First-principles data

When NaCrSe₂ [R-3m] (+3% biaxial strain in (0001), no Poisson relaxation) is calculated with MACE-MPA-0 (machine-learned potential), the strain-induced change in total energy is 14.52 meV per atom and the mean biaxial stress (tension positive) is 3.421 GPa.

We ran EAM (force field) on Fe₅Ni [Cmmm] ((001) biaxial strain, ε = -0.75%) and found that its strain-induced change in total energy is 1.524 meV per atom and its mean biaxial stress (tension positive) is -2.907 GPa.

We ran PBEsol on Cu₂CdTiS₄ [I-42m] ((110) biaxial strain, ε = -0.75%) and found that its strain-induced change in total energy is 0.732 meV per atom and its mean biaxial stress (tension positive) is -0.803 GPa.

We ran PBE on Y3Sc3InN7 [R3m] (+1.5% uniaxial strain along [0001]) and found that its strain-induced change in total energy is 2.800 meV per atom and its σ (uniaxial, tension positive) is 4.743 GPa.

We ran PBE on boron nitride (BN) [F-43m] (-2.4% biaxial strain in (001), no Poisson relaxation) and found that its strain-induced change in total energy is 21.52 meV per atom and its mean biaxial stress (tension positive) is -25.09 GPa.

When SrSn₂As₂ [R-3m] ((0001) biaxial strain, ε = -0.8%) is calculated with revPBE+D3(BJ), the strain-induced change in total energy is 1.166 meV per atom and the mean biaxial stress (tension positive) is -0.876 GPa.

We ran PET-OMAD-S+D3(BJ) (machine-learned potential) on WMo₂Si₆ [C222] (+1.6% strain applied along the [010] axis) and found that its strain-induced change in total energy is 3.793 meV per atom and its σ (uniaxial, tension positive) is 5.726 GPa.

When GeSi3O8 [C2] (-2.4% uniaxial strain along [010]) is calculated with AM05, the strain-induced change in total energy is 1.181 meV per atom and the σ (uniaxial, tension positive) is -1.071 GPa.

We ran SCAN on tetragonal lead titanate [P4mm] (+3% biaxial strain in (001), no Poisson relaxation) and found that its strain-induced change in total energy is 25.30 meV per atom and its mean biaxial stress (tension positive) is 9.809 GPa.

We ran r2SCAN+rVV10 on In2AlGaN4 [P3m1] (+1.6% uniaxial strain along [11-20]) (remark: doubtful: it includes the strain energy of another functional's geometry) and found that its strain-induced change in total energy is 2.219 meV per atom.

When ZnSiN2 [P3m1] (+2% uniaxial strain along [0001], other dimensions held) is calculated with PET-MAD-S 1.6 (machine-learned potential), the strain-induced change in total energy is 5.145 meV per atom and the σ (uniaxial, tension positive) is 7.603 GPa.

We ran LDA on WMoN₂ [P3m1] ((0001) biaxial strain, ε = +0.75%) (remark: doubtful) and found that its strain-induced change in total energy is 2.420 meV per atom.